Computed values

PBEsol run on monoclinic Na2LaYSe4 [P2/m], substitutional As impurity at the Se site (next to 1 La, 3 Na and 2 Y), 1 in 16 finished: total spin magnetic moment of the cell = 1 μB, largest local magnetic moment (spin contribution) = 0.444 μB
MS1 run on orthorhombic Sc4InGaN6 [Pmm2], neutral Sc vacancy (site 4 of 4), 24-atom cell (remark: doubtful: the moment doesn't fit the electron count, so bands are partly filled on this k-mesh) finished: total spin magnetic moment of the cell = 2.751 μB, largest local magnetic moment (spin contribution) = 0.426 μB
BEEF-vdW run on Sr8Bi4OF2 [I4/mmm], Sn substituting for Bi (14-fold site), 1 in 8 (remark: doubtful: the moment doesn't fit the electron count, so bands are partly filled on this k-mesh) finished: total spin magnetic moment of the cell = 0.525 μB, largest local magnetic moment (spin contribution) = 0.083 μB
r2SCAN run on tetragonal WMn2Si [P4/mmm], substitutional Ge impurity at the Si site, 1 in 8 (remark: doubtful: the moment doesn't fit the electron count, so bands are partly filled on this k-mesh) finished: total spin magnetic moment of the cell = 0.653 μB, largest local magnetic moment (spin contribution) = 0.054 μB
LDA+U run on triclinic V4O9N [P1], close pair finished: total spin magnetic moment of the cell = 1.999 μB, largest local magnetic moment (spin contribution) = 1.081 μB
PBEsol run on cubic Mn2CoAl [F-43m], substitutional Zn impurity at the Al site, 12.5% Zn (remark: doubtful) finished: total spin magnetic moment of the cell = 15.09 μB, largest local magnetic moment (spin contribution) = 2.536 μB
r2SCAN run on Ti2TeSe6, substitutional vanadium impurity at the Te site in a sheet, 1 in 5 finished: total spin magnetic moment of the cell = 1 μB, largest local magnetic moment (spin contribution) = 1.414 μB
LDA run on SrMnTeO6 [P312], neutral Mn interstitial, 27-atom cell (remark: doubtful: the moment doesn't fit the electron count, so bands are partly filled on this k-mesh) finished: total spin magnetic moment of the cell = 14.89 μB, largest local magnetic moment (spin contribution) = 3.815 μB
r2SCAN+rVV10 run on Sr4HfCoO8 [Cmmm], neutral O vacancy (next to 1 Hf), 28-atom cell finished: total spin magnetic moment of the cell = 8 μB, largest local magnetic moment (spin contribution) = 3.011 μB
PBEsol run on Y2SSe2 [Cmcm], neutral Y vacancy (6-fold site), 30-atom cell (remark: doubtful) finished: total spin magnetic moment of the cell = 0.107 μB, largest local magnetic moment (spin contribution) = 0.015 μB
HSE06 run on Na2RuF6 [P-31m], Rb substituting for Na, 1 in 6 finished: total spin magnetic moment of the cell = 6 μB, largest local magnetic moment (spin contribution) = 1.381 μB
r2SCAN run on orthorhombic Zn3SeTe2 [Pmm2], substitutional Bi impurity at the Te site (site 2 of 3), 1 in 8 (remark: doubtful) finished: total spin magnetic moment of the cell = 0.333 μB, largest local magnetic moment (spin contribution) = 0.078 μB
TASK run on hexagonal NaAlPH [P6_3mc], neutral interstitial Cu atom, 72-atom cell (remark: doubtful) finished: total spin magnetic moment of the cell = 0.250 μB, largest local magnetic moment (spin contribution) = 0.008 μB
PBEsol run on monoclinic niobium diarsenide [C2/m], substitutional Mn impurity at the Nb site, 1 in 16 (remark: doubtful: the moment doesn't fit the electron count, so bands are partly filled on this k-mesh) finished: total spin magnetic moment of the cell = 2.152 μB, largest local magnetic moment (spin contribution) = 2.224 μB
vdW-DF run on HfZr3S4Se4 [P1], neutral Se vacancy (site 4 of 4), 24-atom cell (remark: doubtful: the moment doesn't fit the electron count, so bands are partly filled on this k-mesh) finished: total spin magnetic moment of the cell = 1.648 μB, largest local magnetic moment (spin contribution) = 0.457 μB
HISS run on rhombohedral V2Te3 [R-3c], neutral Te-on-vanadium antisite, 30-atom cell finished: total spin magnetic moment of the cell = 1.168 μB, largest local magnetic moment (spin contribution) = 2.487 μB
r2SCAN run on monoclinic H3CuZnO3Cl [P2_1/m], neutral H vacancy (site 1 of 2), 36-atom cell finished: total spin magnetic moment of the cell = 3 μB, largest local magnetic moment (spin contribution) = 0.691 μB
PBEsol run on tetragonal barium titanate [P4mm], neutral Ti vacancy, 40-atom cell finished: total spin magnetic moment of the cell = 3.999 μB, largest local magnetic moment (spin contribution) = 0.472 μB
PBEsol run on K3HWOS4 [Pmn21], Ta substituting for W, 1 in 4 (remark: doubtful: the smearing may have much effect on the result) finished: total spin magnetic moment of the cell = 0.926 μB, largest local magnetic moment (spin contribution) = 0.151 μB
PBEsol+D3(BJ) run on HP3-silicon disulfide, substitutional Li impurity at the Si site, 1 in 8 finished: total spin magnetic moment of the cell = 1 μB, largest local magnetic moment (spin contribution) = 0.234 μB
r2SCAN run on Ag2ZnGeSe4 [I-4], Cl substituting for Se, 1 in 16 finished: total spin magnetic moment of the cell = 1 μB, largest local magnetic moment (spin contribution) = 0.214 μB
r2SCAN+D3(BJ) run on monoclinic H2Cu3O2F4 [P2_1/c], neutral Cu vacancy (site 2 of 2), 44-atom cell (remark: not the ground state) finished: total spin magnetic moment of the cell = 11 μB, largest local magnetic moment (spin contribution) = 1.094 μB
r2SCAN run on tetragonal YInV2O8 [I-4m2], substitutional Ti impurity at the vanadium site (site 2 of 2), 1 in 8 finished: total spin magnetic moment of the cell = 1 μB, largest local magnetic moment (spin contribution) = 0.175 μB
MS1 run on ZrGeO4 [I41/a], Li substituting for Zr, 1 in 8 finished: total spin magnetic moment of the cell = 2.999 μB, largest local magnetic moment (spin contribution) = 0.387 μB